Bi12CaRh4 (Im-3) by r²SCAN+rVV10 => absorption of a small sphere in water (400 to 700 nm) 12 μm²/μm³, absorption of a small sphere in water (700 to 1350 nm) 3.3 μm²/μm³
N6NbTi5 (C2/m) by r²SCAN => absorption of a small sphere in water (400 to 700 nm) 48 μm²/μm³, absorption of a small sphere in water (700 to 1350 nm) 1.4 μm²/μm³